1. GaCuTe2 (space group P3m1), substitutional As impurity at the Te site (next to 3 Cu and 1 Ga), sublattice concentration 1/18: r²SCAN substitutional energy 0.40 eV
2. NaSnBr3, S substituting for Br (next to 3 Na and 3 Sn) in a sheet, 1 in 12: PET-MAD-S 1.6 (machine-learned potential) substitutional energy 1.72 eV
3. ZrY3As4 (space group Cmmm), substitutional P impurity at the As site (next to 4 Y and 2 Zr), sublattice concentration 1/16: PET-OMat-S (machine-learned potential) substitutional energy -0.25 eV
4. Li2O (space group Pnma), Cd substituting for Li (3-fold site), 1 in 32: PBEsol substitutional energy 4.62 eV
5. Cu3VS2Te2 (space group Cmm2), Ag substituting for Cu (site 2 of 2), 1 in 12: r2SCAN+rVV10 substitutional energy 0.48 eV
6. BiCd2YO6 (space group R3), substitutional W impurity at the Bi site, sublattice concentration 1/4: HSE06 (remark: doubtful: it includes the strain energy of another functional's geometry) substitutional energy -4.41 eV
7. Ga2Cu2ScY (space group P-3m1), substitutional Ti impurity at the Sc site, sublattice concentration 1/6: r²SCAN substitutional energy 0.63 eV
8. VSiTe (space group P4/nmm), substitutional Se impurity at the Te site, sublattice concentration 1/8: r2SCAN+D3(BJ) substitutional energy -0.52 eV
9. Zn4AuPd3 (space group P4/mmm), substitutional Hg impurity at the Au site, sublattice concentration 1/4: PBEsol substitutional energy 0.62 eV
10. Ba3In5 (space group P63/mmc), Zn substituting for In (3-fold site), 1 in 20: MACE-MPA-0 (machine-learned potential) substitutional energy 0.50 eV
11. MnWVTi (space group F-43m), substitutional Li impurity at the Mn site, sublattice concentration 1/8: PBEsol substitutional energy 2.32 eV
12. Rh2ZrSc (space group P4/mmm), substitutional W impurity at the Sc site, sublattice concentration 1/8: r²SCAN substitutional energy 2.85 eV